Calculated properties

HP-clinoenstatite MgSiO₃, at 2 GPa by r²SCAN → lowest optical phonon at the zone centre (negative if imaginary) 171.6 cm⁻¹